Simulation summary

Formula & Space group & Method & E$_{form}$ [eV atom⁻¹] \\
\hline
V2W6Sn & Immm & DFT (r2SCAN) & 0.1 \\